First-principles data

r2SCAN+rVV10 with PBEsol's Born charges and ε∞ gives a rutile TiO₂ supercell (16 formula units) containing 1 oxygen vacancy and 2 Bi substituting for Ti (lowest arrangement found, stress-free, space group Cm, the ideal rutile cell's axes a ≤ b, single domain at 0 K and fixed strain) (remark: this method missed its lab check; the rutile cell can't hold a distortion that may lower it; the cell is polar, so this may be a frozen ferroelectric's response; undoped rutile TiO2 comes out much too soft) a lowest principal static dielectric constant of 73.5, a second-largest principal static dielectric constant of 202 and a largest principal static dielectric constant of 308. r2SCAN+rVV10 predicts that an isolated S adatom on a freestanding 2H-phase WS₂ monolayer biaxially stretched by 4% (remark: not checked against measurements) has a binding energy of the free neutral atom to the sheet (positive if bound) of 1.93 eV. ωB97M-V//ωB97X-D3(BJ) gives the gas-phase oxidative addition of HCl to IrCl(CO)₃ to form IrHCl₂(CO)₃ (remark: this method missed its lab check on transition metals' reaction enthalpies; the path may end in a higher isomer of the product) an enthalpy of reaction at 298 K of -28.0 kJ/mol, a Gibbs free energy of reaction at 100 °C and 1 bar of 26.8 kJ/mol, a Gibbs free energy of reaction at 200 °C and 1 bar of 41.7 kJ/mol, a Gibbs free energy of reaction at 300 °C and 1 bar of 56.7 kJ/mol and a Gibbs free energy of reaction at 400 °C and 1 bar of 71.6 kJ/mol. r2SCAN on r2SCAN+rVV10 geometries predicts that a C atom (in C4H11O2Si; bonded to 3 H and O) of the adsorbed product of the step O-Si(nPr)(OMe)2* + H2O → O-Si(nPr)(OH)(OMe)* + MeOH (earlier: Si(nPr)(OMe)3 binds at O-H and loses OMe as MeOH) on hydroxylated α-cristobalite SiO₂(101) (single silanols, 4.9 OH/nm²) (coverage 0.61 per nm²) (remark: the product may have lower forms) has a C Bader charge (ground state) of 0.53 e, a C Bader charge (core-hole state, incl. hole charge) of -0.55 e and an extra electrons in the adsorbate's Bader volumes with the core hole relative to the ground state (overestimate of charge transfer) of 0.08. r2SCAN predicts that Pb-doped polar orthorhombic ZrO₂ (Pca2₁) with Pb on 6.25% of cation sites and charge-compensating vacancies on 3.12% of O sites (stress-free, one quasi-random Zr30Pb2O62 cell, uniform polarization reversal with oxygen crossing the cation planes, through Pbcm) (remark: the same calculation in r2SCAN+rVV10 missed its lab check; real films switch at far lower fields) has a homogeneous-switching coercive field from the path's steepest slope, forward of 14.0 MV/cm and an E_c (intrinsic, max. path slope, backward) of 13.9 MV/cm. RPBE gives NH₃ on clean Nb(110) (coverage 0.81 per nm², intact) (remark: the same calculation in r2SCAN+rVV10 missed its lab check) an E_slab+ads − E_slab − E_ads,free of -0.61 eV. r2SCAN with half a core hole gives an O atom (neighbours In at 2.05 Å (which has 5 O), In at 2.10 Å (6 O), In at 2.12 Å (6 O)) in amorphous mixed oxide of indium, gallium and zinc in the atomic proportions 5:1:3 (defect-free, quenched sample 3, 1 eV broadening, energy scale calibrated to ZnO's measured peak) (remark: not checked against measurements; a learned potential made the glass) an O K-edge absorption cross section at the 1st of 3 peaks of 0.96 Mb, an O K-edge XAS peak cross-section (peak 2 of 3) of 0.89 Mb and an O K-edge XANES peak cross-section (peak 3 of 3) of 0.80 Mb. r2SCAN ΔSCF on r2SCAN+rVV10 geometries gives a Cl atom (in ClMoO2; bonded to Mo, and to W of the surface) of reacted MoO2Cl2 (split into ClMoO2 (on W) and Cl (on W)) on clean (110) surface of tungsten (coverage 0.88 per nm²) (remark: its lab check passed, but had no case like this; other products may be lower) a Cl 2p3/2 binding energy (referenced to the Fermi level, calibrated to one measured line) of 198.86 eV. r2SCAN+rVV10 gives an unsupported (010) nanosheet comprising 6 cationic layers of orthorhombic Pbcn-Hf₀.₅Zr₀.₅O₂ (indexed on a 4.9 × 5.7 × 5.2 Å cell, Hf and Zr in alternate planes, with 2 H2O taken up on each face per 26 Å² cell) (remark: not checked against measurements; it may have no barrier to the lower form; sensitive to the arrangement of H; only metastable) an average bond length d of OH with 2 cation neighbors on the higher-vacuum-level side of 2.14 Å, an average Bader charge of OH bonded to 2 cations on the surface with the higher vacuum level of -0.70 e, a mean bond distance of H₂O attached to 1 cation on the side with the higher vacuum level of 2.31 Å and an average Bader charge q(H₂O) at sites with 1 nearest-neighbour cation on the face of higher vacuum level of 0.01 e. rev-vdW-DF2 gives SiH/t-WSi₂(112), Si-terminated surface (1.24 nm² cell) (remark: the surface itself rearranges) a Φ(θ = 2.4 nm⁻²) of 4.43 eV, an adsorbate Bader charge, averaged over the adlayer, at 2.4 adsorbates/nm² of 0.05 e, a Φ(θ = 4.8 nm⁻²) of 4.46 eV, an adsorbate Bader charge, averaged over the adlayer, at 4.8 adsorbates/nm² of 0.03 e, a Φ(θ = 10.5 nm⁻²) of 4.44 eV and an adsorbate Bader charge, averaged over the adlayer, at 10.5 adsorbates/nm² of -0.01 e. r2SCAN predicts that mode I cleavage on (110) in platinum dialuminide (PtAl₂) (Fm-3m) (fluorite-type structure, cut between atomic planes 2.09 Å apart, with Pt and Al outermost on both sides) has a broken-bond density of 32.5 per nm² and a longitudinal elastic constant normal to the plane of 205 GPa. rev-vdW-DF2 gives the reaction HF* → F* + H* on Cu(111) (remark: this method missed its lab check) an activation energy from the adsorbed reactant of 0.85 eV and an apparent activation barrier, referenced to the gas-phase reactant of 0.70 eV.